We ran TM on Cs₃SF (space group Pm3̄m) (at the lattice parameters of Rb₃SF) and found that its strong-absorption onset (α = 10 μm⁻¹) is 3.087 eV, its reflectance at 589 nm is 14.53 %, its index of refraction at 589 nm is 2.232, its absorption index k at 589 nm is 0.000, its index of refraction at 193 nm is 1.581 and its absorption index k at 193 nm is 0.425.

We ran DFT (r2SCAN) on Cd3BeSe4 (space group R3m) and found that its CBM effective mass is 0.13 m₀.

When SrNiSeO₆ (space group P312) (at the lattice parameters of SrNiTeO₆) is calculated with evGW0@r²SCAN, the theoretical direct band gap is 2.999 eV.

We ran PET-MAD-S 1.6+D3(BJ) (machine-learned potential) on Ba₄SbTe₂I (space group I4/mmm) and found that its VRH shear modulus G is 16.98 GPa, its Young's modulus (Voigt–Reuss–Hill average) is 42.44 GPa, its elastic constant C11 is 75.02 GPa, its elastic constant C12 is 7.28 GPa, its elastic constant C13 is 7.21 GPa and its elastic constant C33 is 61.88 GPa.